DFT results

When a surface Rh atom (bonded to 9 Rh, and to Al of the adsorbate; level with the adsorbate-free surface's top heavy atom) beside the adsorbed product of the step AlMe3 → AlMe2* + Me* on bare Rh(111) (coverage 1.01 per nm²) is calculated with RPBE ΔSCF on r2SCAN+rVV10 geometries (remark: its lab check passed, but had no case like this; the product may have lower forms), the Rh 3d5/2 core-level binding energy (CLBE, Fermi-level reference, aligned to one measured peak) is 306.85 eV and the Rh 3d5/2 binding energy shift relative to the substrate peak is -0.37 eV.